Simulation summary

With DFT (PBEsol), we obtain for monoclinic MgSrBa2Te4 (space group P2/m) a bulk modulus of 36 GPa.
With DFT (PBEsol), we obtain for tetragonal Na2TeO4 (space group I4/mmm) a bulk modulus of 92 GPa.
Calculations on monoclinic CoPt3Fe4 (space group C2/m) with PET-OMat-S (machine-learned potential) yield a bulk modulus of 156 GPa.
Calculations on cubic InZn2La (space group Fm-3m) with PET-OMat-S (machine-learned potential) yield a bulk modulus of 56 GPa.
With PET-OMat-S (machine-learned potential), we obtain for tetragonal FeTaTi2 (space group I4/mmm) a bulk modulus of 150 GPa.
Calculations on trigonal TiTa2Sr3O9 (space group P-3m1) with MACE-MPA-0 (machine-learned potential) yield a bulk modulus of 172 GPa.
Calculations on orthorhombic RuSb4 (space group C2221) with SevenNet-l3i5 (machine-learned potential) yield a bulk modulus of 80 GPa.
Calculations on SnTiBr6 (space group C2/m) (on the lattice of SnZrBr6) with rev-vdW-DF2 yield a bulk modulus of 12 GPa.
Calculations on hexagonal Sc4ZnC2Pb (space group P-6m2) with PET-OMAD-S (machine-learned potential) yield a bulk modulus of 77 GPa.
With DFT (PBEsol), we obtain for monoclinic YBa2SrTe4 (space group P2/m) (lattice fixed to that of SrCa2YTe4) a bulk modulus of 73 GPa.
With MACE-MPA-0 (machine-learned potential), we obtain for hexagonal AuCdSb (space group P63mc) a bulk modulus of 58 GPa.
Calculations on GaAlBSb3 (space group Cm) with DFT (PBEsol) yield a bulk modulus of 64 GPa.
With SevenNet-l3i5 (machine-learned potential), we obtain for tetragonal VTaGe (space group I4/mmm) a bulk modulus of 185 GPa.
With DFT (PBEsol), we obtain for WCu7 (space group Fm-3m) a bulk modulus of 183 GPa.
Calculations on tetragonal BaSbTe2F (space group P4/mmm) with PET-MAD-S 1.6 (machine-learned potential) yield a bulk modulus of 47 GPa.
Calculations on Mn2Mo3Pt2Ni3 (space group P4/mmm) (on the lattice of Mn2Fe3Pt2Ni3) with r2SCAN meta-GGA (remark: doubtful) yield a bulk modulus of 292 GPa.